Relaxed structures from a DFT study of these cases:
- the reaction Hf(hfac)3* + F* + Hhfac(g) → Hf(hfac)4* + HF(g) at a top Hf atom (originally bonded to 6 F) on HfF4(-111)
- the reaction Hf(hfac)4* → Hf vacancy + Hf(hfac)4(g) at a top Hf atom (originally bonded to 6 F) on HfF4(-111)
- the reaction Hf* + 4 F* → Hf vacancy + HfF4(g) at a top Hf atom (originally bonded to 6 F) on HfF4(-111)
- the reaction Hf* + 4 F* + 4 Hhfac(g) → Hf vacancy + Hf(hfac)4(g) + 4 HF(g) at a top Hf atom (originally bonded to 6 F) on HfF4(-111)
- the etch reaction HfF4(s) + 4 Hhfac(g) → Hf(hfac)4(g) + 4 HF(g) of bulk HfF4 (C2/c)
- a top Hf atom (originally bonded to 6 F) carrying 3 hfac (the surface has 3 F fewer) on HfF4(-111)
- a top Hf atom (originally bonded to 6 F) carrying 4 hfac (the surface has 4 F fewer) on HfF4(-111)

They can include metastable forms and reference structures, such as a clean host or a free molecule. Learned potentials proposed many of the starting structures, and made any amorphous part.

A slab (C20F176H4Hf39O8), relaxed in r2SCAN+rVV10 with the first 69 atoms held:
247
Lattice="12.5099 0 0 -5.5877 14.193 0 0 0 35" pbc="T T F"
F 2.806 2.562 6
F 9.289 7.303 6.003
F 3.25 12.025 6.001
F 7.399 2.317 6.46
F 1.357 7.042 6.458
F 7.832 11.774 6.458
F 9.179 4.508 6.99
F 3.135 9.234 7.002
F -2.896 13.965 7
Hf 2.873 1.562 7.592
Hf 9.352 6.297 7.591
Hf 3.318 11.026 7.593
F 4.962 1.694 7.654
F -1.068 6.424 7.657
F 5.406 11.157 7.656
F 10.967 2.08 7.878
F 4.935 6.812 7.878
F -1.099 11.543 7.879
F 0.926 1.595 8.066
F 7.404 6.326 8.066
F 1.37 11.058 8.068
Hf 6.797 2.468 8.224
Hf 0.766 7.2 8.225
Hf 7.242 11.93 8.226
F 5.95 4.295 8.403
F -0.084 9.026 8.404
F 6.392 13.757 8.407
F 2.838 3.26 8.813
F 9.318 7.992 8.816
F 3.283 12.723 8.813
F 7.476 0.687 8.967
F 1.449 5.42 8.967
F 7.925 10.15 8.967
F 8.323 3.148 9.326
F 2.291 7.88 9.329
F -3.742 12.61 9.329
F 3.163 0.768 9.55
Hf 11.789 1.54 9.489
F 9.638 5.498 9.549
Hf 5.758 6.271 9.489
Hf -0.275 11.001 9.49
F 3.607 10.232 9.551
F 9.937 0.584 9.859
F 3.909 5.311 9.859
F -2.126 10.045 9.86
F 5.786 2.323 10.029
F 0.604 3.093 10.028
F -0.245 7.053 10.029
F 7.082 7.824 10.027
F 6.231 11.78 10.029
F 1.05 12.554 10.03
F 10.603 3.17 10.136
F 4.571 7.9 10.135
F -1.461 12.632 10.136
F 0.861 0.434 10.394
F 7.336 5.162 10.395
F 1.303 9.893 10.395
Hf 2.266 4.192 10.596
Hf 8.743 8.924 10.597
Hf 2.71 13.655 10.597
F 3.833 2.986 11.087
Hf 9.09 4.203 11.057
F -2.197 7.72 11.088
Hf 3.058 8.934 11.057
F 4.281 12.452 11.087
Hf -2.975 13.665 11.057
F 6.87 0.623 11.476
F 0.838 5.354 11.476
F 7.316 10.086 11.477
F 11.541 1.493 11.597
F 5.506 6.235 11.626
F -0.535 10.907 11.611
F 4.41 0.507 11.695
F -1.629 5.228 11.697
F 4.833 9.952 11.691
F 7.492 3.023 11.779
F 1.446 7.775 11.794
F -4.53 12.449 11.789
Hf 5.975 11.64 12.032
Hf 5.544 2.195 12.059
Hf -0.496 6.917 12.051
F 9.238 0.392 12.224
F 3.202 5.154 12.236
F -2.851 9.863 12.249
F 1.715 3.077 12.313
F 8.171 7.761 12.268
F 2.111 12.575 12.36
F 2.092 0.626 12.642
F 9.839 2.996 12.587
F 8.53 5.347 12.639
F 3.828 7.766 12.594
F 2.482 10.083 12.648
F -2.145 12.486 12.565
F 5.467 4.094 12.84
F 5.962 13.533 12.751
F -0.598 8.814 12.943
Hf 10.662 1.226 13.448
F 3.946 2.226 13.444
F -2.103 6.944 13.408
Hf -1.457 10.738 13.446
F 4.345 11.706 13.365
Hf 4.595 6.017 13.475
F 0.136 1.615 13.78
F 0.297 6.316 13.824
F 0.507 11.043 13.831
F 6.361 1.612 13.865
F 6.583 6.332 13.851
F 6.659 10.998 13.865
Hf 8.534 6.843 14.149
Hf 2.466 11.566 14.146
Hf 2.059 2.143 14.175
F -3.415 11.169 14.221
F 2.7 6.291 14.322
F 8.767 1.381 14.367
F 8.133 8.848 14.426
F 1.523 4.078 14.581
F 1.773 13.477 14.764
F 10.739 2.757 14.921
F 9.249 5.004 14.928
F -1.353 12.28 14.917
F 10.886 0.026 15.028
F 2.625 0.245 15.001
F 4.706 7.57 14.986
F 3.319 9.795 14.964
F 4.706 4.818 15.135
F -1.592 9.663 15.246
Hf 7.759 10.586 15.577
F 3.797 12.197 15.558
Hf 7.268 1.137 15.712
F 3.438 2.542 15.746
Hf 1.223 5.951 15.685
F -2.62 7.319 15.685
F 5.205 0.278 15.802
F -0.597 4.851 15.773
F 6.139 9.409 15.928
F 0.964 2.077 15.982
F 7.504 6.88 15.999
F 1.5 11.293 15.974
F -0.118 7.449 16.059
F 6.041 2.705 16.181
F 6.559 12.074 16.3
F 2.542 7.501 16.439
F 8.567 2.627 16.48
Hf 10.135 3.977 16.466
Hf -1.999 13.439 16.504
F 2.736 4.872 16.562
Hf 4.145 8.848 16.569
F -3.398 11.927 16.567
F 9.061 0.23 16.749
F 8.782 9.392 16.761
Hf 4.374 3.791 17.156
Hf -1.716 8.507 17.15
Hf 4.805 12.947 17.168
F 8.574 4.926 17.336
F 5.972 5.067 17.345
F 0.067 9.592 17.263
F 4.728 10.706 17.318
F -0.66 12.062 17.341
F 1.943 0.141 17.429
F 11.856 0.211 17.477
F 11.285 2.601 17.467
F 6.85 0.594 17.608
F 5.245 7.53 17.573
F 2.581 9.651 17.645
F 0.895 5.795 17.698
Hf 0.705 1.788 18.029
F 2.581 2.579 18.039
F -1.634 5.05 17.998
Hf 1.13 11.179 18.047
F 2.8 12.301 17.958
Hf 7.322 6.555 18.062
F 9.278 7.298 18.075
F 4.237 0.083 18.221
F -2.042 9.789 18.504
F 5.215 2.439 18.567
F -0.775 7.394 18.632
F 3.933 4.705 18.762
F 7.829 10.758 18.912
F 0.453 3.661 18.965
F 5.027 12.783 19.031
F 7.068 8.111 19.125
F 0.688 12.906 19.306
Hf 5.84 0.705 19.489
Hf -0.193 5.574 19.487
F 3.269 7.528 19.506
F 7.43 5.444 19.592
F -4.796 12.789 19.631
F 1.028 10.306 19.708
F 0.639 1.117 19.776
F 4.209 9.462 19.769
C -4.393 11.563 19.961
F -3.067 11.6 20.112
F 7.463 1.304 20.223
C 3.8 8.357 20.422
F -1.44 4.738 20.623
F 1.293 5.911 20.596
H 4.39 5.709 20.8
F 4.703 0.627 20.981
F 5.703 3.67 21.086
F -1.05 7.35 21.086
C 4.974 7.74 21.185
C 7.439 11.025 21.225
C 5.096 6.364 21.288
F 2.84 8.708 21.277
H 6.046 12.644 21.291
O 7.943 9.946 21.645
O 5.739 8.605 21.686
C 6.384 11.74 21.771
C 6.218 5.849 21.935
F 7.65 3.953 22.002
C 6.382 4.325 22.045
O 7.124 6.51 22.511
C -0.905 7.493 22.455
O 9.306 7.955 22.6
F 0.283 8.044 22.654
C 5.775 11.31 22.948
F 4.436 13.292 22.905
F -0.915 6.276 22.98
C -2.074 8.332 22.997
F 5.869 3.939 23.233
Hf 7.286 8.564 23.175
F 3.461 11.396 23.294
C 4.584 12.105 23.502
O 6.06 10.293 23.627
C -1.766 9.355 23.886
F 3.276 6.272 24.102
H -0.737 9.573 24.117
O 5.532 7.859 24.242
O 8.494 9.963 24.323
C -2.779 10.1 24.485
F 4.713 12.307 24.814
O 8.076 7.485 24.885
F -2.911 12.389 25.005
C 5.323 6.925 25.061
C 3.834 6.619 25.27
C -2.415 11.231 25.456
C 7.619 6.583 25.636
F -1.093 11.374 25.605
F 9.661 5.418 25.712
F 3.2 7.704 25.727
C 6.287 6.206 25.759
F 3.637 5.62 26.138
H 6.001 5.419 26.437
C 8.695 5.907 26.495
F -2.947 10.988 26.659
F 8.204 4.907 27.233
F 9.244 6.808 27.322

A slab (C20F176H4Hf39O8), relaxed in r2SCAN+rVV10 with the first 69 atoms held:
247
Lattice="12.5099 0 0 -5.5877 14.193 0 0 0 35" pbc="T T F"
F 2.806 2.562 6
F 9.289 7.303 6.003
F 3.25 12.025 6.001
F 7.399 2.317 6.46
F 1.357 7.042 6.458
F 7.832 11.774 6.458
F 9.179 4.508 6.99
F 3.135 9.234 7.002
F -2.896 13.965 7
Hf 2.873 1.562 7.592
Hf 9.352 6.297 7.591
Hf 3.318 11.026 7.593
F 4.962 1.694 7.654
F -1.068 6.424 7.657
F 5.406 11.157 7.656
F 10.967 2.08 7.878
F 4.935 6.812 7.878
F -1.099 11.543 7.879
F 0.926 1.595 8.066
F 7.404 6.326 8.066
F 1.37 11.058 8.068
Hf 6.797 2.468 8.224
Hf 0.766 7.2 8.225
Hf 7.242 11.93 8.226
F 5.95 4.295 8.403
F -0.084 9.026 8.404
F 6.392 13.757 8.407
F 2.838 3.26 8.813
F 9.318 7.992 8.816
F 3.283 12.723 8.813
F 7.476 0.687 8.967
F 1.449 5.42 8.967
F 7.925 10.15 8.967
F 8.323 3.148 9.326
F 2.291 7.88 9.329
F -3.742 12.61 9.329
F 3.163 0.768 9.55
Hf 11.789 1.54 9.489
F 9.638 5.498 9.549
Hf 5.758 6.271 9.489
Hf -0.275 11.001 9.49
F 3.607 10.232 9.551
F 9.937 0.584 9.859
F 3.909 5.311 9.859
F -2.126 10.045 9.86
F 5.786 2.323 10.029
F 0.604 3.093 10.028
F -0.245 7.053 10.029
F 7.082 7.824 10.027
F 6.231 11.78 10.029
F 1.05 12.554 10.03
F 10.603 3.17 10.136
F 4.571 7.9 10.135
F -1.461 12.632 10.136
F 0.861 0.434 10.394
F 7.336 5.162 10.395
F 1.303 9.893 10.395
Hf 2.266 4.192 10.596
Hf 8.743 8.924 10.597
Hf 2.71 13.655 10.597
F 3.833 2.986 11.087
Hf 9.09 4.203 11.057
F -2.197 7.72 11.088
Hf 3.058 8.934 11.057
F 4.281 12.452 11.087
Hf -2.975 13.665 11.057
F 6.87 0.623 11.476
F 0.838 5.354 11.476
F 7.316 10.086 11.477
F 11.54 1.5 11.594
F 5.508 6.239 11.622
F -0.53 10.91 11.615
F 4.407 0.51 11.7
F -1.63 5.229 11.694
F 4.833 9.956 11.693
F 7.494 3.02 11.779
F 1.448 7.774 11.794
F -4.522 12.446 11.786
Hf -0.496 6.917 12.049
Hf 5.976 11.645 12.031
Hf 5.545 2.193 12.061
F 9.233 0.395 12.23
F 3.205 5.158 12.229
F -2.846 9.862 12.245
F 1.72 3.087 12.329
F 8.174 7.758 12.265
F 2.111 12.567 12.357
F 2.089 0.628 12.644
F 9.84 3.008 12.586
F 8.527 5.344 12.641
F 3.831 7.769 12.599
F 2.491 10.085 12.647
F -2.141 12.488 12.568
F 5.97 13.539 12.73
F 5.471 4.097 12.827
F -0.599 8.81 12.941
Hf 10.658 1.238 13.448
F -2.101 6.934 13.409
Hf -1.454 10.737 13.446
F 4.347 11.716 13.374
F 3.944 2.237 13.452
Hf 4.597 6.016 13.468
F 0.133 1.625 13.777
F 0.298 6.312 13.82
F 6.579 6.35 13.844
F 0.517 11.017 13.843
F 6.353 1.602 13.867
F 6.662 11.006 13.86
Hf 8.535 6.836 14.145
Hf 2.059 2.131 14.184
F -3.415 11.158 14.213
Hf 2.472 11.567 14.152
F 2.698 6.273 14.313
F 8.76 1.426 14.369
F 8.137 8.842 14.422
F 1.485 4.061 14.618
F 1.823 13.488 14.741
F 10.734 2.771 14.926
F 9.207 4.995 14.947
F -1.343 12.264 14.922
F 10.857 0.018 14.994
F 2.655 0.242 14.994
F 4.689 7.552 15.001
F 3.28 9.775 14.974
F 4.735 4.81 15.118
F -1.602 9.648 15.243
Hf 7.754 10.574 15.569
F 3.814 12.136 15.594
Hf 7.278 1.131 15.717
Hf 1.219 5.937 15.674
F -2.615 7.309 15.685
F 5.237 0.245 15.806
F 3.436 2.546 15.766
F -0.655 4.893 15.768
F 6.112 9.408 15.892
F 0.965 2.02 15.987
F 7.505 6.894 15.99
F 1.483 11.357 15.987
F -0.104 7.446 16.065
F 6.053 2.704 16.175
F 6.545 12.04 16.322
F 2.521 7.489 16.449
F 8.574 2.618 16.519
Hf 10.123 3.981 16.484
F 2.778 4.903 16.532
F -3.399 11.92 16.538
Hf -1.998 13.43 16.509
Hf 4.129 8.834 16.573
F 9.059 0.193 16.747
F 8.767 9.387 16.768
Hf 4.399 3.818 17.14
Hf -1.706 8.496 17.137
F 0.054 9.608 17.243
Hf 4.803 12.907 17.214
F 5.992 5.086 17.335
F 1.944 0.116 17.424
F 11.294 2.588 17.443
F 8.572 4.949 17.371
F 4.734 10.643 17.377
F -0.674 12.06 17.364
F 11.832 0.19 17.451
F 6.867 0.622 17.626
F 5.245 7.53 17.59
F 2.547 9.668 17.623
F 0.878 5.672 17.666
Hf 0.685 1.761 18.039
F 2.821 12.282 18.013
F 2.509 2.613 18.052
F -1.635 4.978 18.069
Hf 7.326 6.613 18.052
F 9.318 7.286 18.078
Hf 1.12 11.189 18.052
F 4.248 0.121 18.195
F -2.059 9.781 18.491
F 5.197 2.459 18.561
F -0.733 7.368 18.608
F 3.935 4.724 18.74
F 7.151 8.274 18.971
F 7.954 11.312 19.018
F 0.345 3.577 19.11
F 5.099 12.738 19.057
F 0.692 12.93 19.301
F 3.16 7.677 19.37
Hf 5.828 0.727 19.489
Hf -0.154 5.561 19.496
F 7.36 5.585 19.637
F 0.674 0.943 19.723
F 0.889 10.309 19.7
F -2.659 12.127 19.7
F 3.767 9.656 20.022
C -3.845 11.638 20.115
F 7.425 1.368 20.246
F 1.417 5.797 20.505
C 3.518 8.416 20.451
F -4.491 12.62 20.739
F -1.476 5.11 20.755
H 4.148 5.794 20.833
H -1.571 10.27 20.937
F 4.674 0.613 20.966
C -3.717 10.426 21.049
F 5.548 3.768 21.065
F -0.512 7.687 21.095
C 4.746 7.833 21.161
C 4.87 6.456 21.287
F 2.478 8.45 21.283
C -2.484 9.861 21.342
O 7.676 10.051 21.494
O 5.535 8.706 21.595
C 5.996 5.954 21.935
F 7.441 4.073 22.077
C 6.168 4.432 22.058
C -2.458 8.673 22.071
F 4.456 12.374 22.126
C -1.081 8.023 22.309
O 6.897 6.625 22.506
O 9.072 8.055 22.552
F -0.245 8.887 22.878
F -1.152 6.93 23.035
Hf 7.066 8.715 23.094
F 5.6 4.037 23.218
C 5.005 12.647 23.312
F 5.377 13.933 23.316
O 5.89 10.484 23.469
C 6.188 11.702 23.57
C 7.431 12.223 23.917
F 2.924 6.677 23.954
H -4.935 13.287 24.004
O 5.255 8.077 24.138
O 8.417 10.082 24.14
F -1.709 11.448 24.063
C -4.059 11.338 24.243
F 4.071 12.48 24.258
O 7.777 7.685 24.843
C -2.738 11.872 24.814
F -2.701 13.208 24.849
C 5.019 7.134 24.939
C 3.522 6.855 25.138
C 5.961 6.395 25.645
C 7.297 6.775 25.568
F 9.302 5.551 25.686
F 2.942 7.898 25.744
F 3.306 5.764 25.882
F -2.559 11.413 26.057
H 5.655 5.599 26.303
C 8.344 6.083 26.451
F 7.812 5.106 27.196
F 8.909 6.975 27.273
